LAK ΔSCF on r2SCAN geometries predicts that an O atom (neighbours Ga at 1.81 Å (which has 4 O), Ga at 1.87 Å (4 O), Zn at 2.05 Å (5 O); 3.09 Å from the defect) at an O vacancy holding one H (charge +1; as H on metal; the missing O was bonded to 3 Ga; nearest metals Ga at 1.7 Å, Ga at 2.1 Å, Ga at 3.0 Å, Ga at 3.0 Å and Zn at 3.1 Å) in amorphous Ga-Zn oxide (Ga:Zn = 2:1) (remark: not checked against measurements; a learned potential made the glass; without the cell's charged background, about 0.2 eV higher per unit of positive charge) has an O 1s core-level binding energy shift relative to the O average in the defect-free film of 0.77 eV.